Computed values

According to r2SCAN+U, nickel(III) phosphate (NiPO4) in No. 62 has a nearest neighbours (P–O) of 1.52 Å and a nearest neighbours (Ni–O) of 1.88 Å.